With PBE0-D3(BJ)//ωB97X-D3(BJ), we obtain for the gas-phase dissociative electron attachment e⁻ + IrCp(CO)(N2) → IrCp(N2)⁻ + CO (remark: not checked against measurements) a thermochemical threshold energy at 0 K of 1.69 eV.
With ωB97X-D3(BJ), we obtain for the gas-phase protolysis Rh(CH2CHCHCH2)Cp + N2H4 → Rh(CH2CHCHCH2)(NH2NH) + CpH a Rh-C distance (reacting bond in the first reactant) of 2.20 Å, a Rh-C Mayer bond order (reacting bond in the first reactant) of 1.89, a Hirshfeld charge on the Rh in the first reactant of 0.34 e, a H-N distance (reacting bond in the second reactant) of 1.02 Å and a H-N Mayer bond order (reacting bond in the second reactant) of 0.99.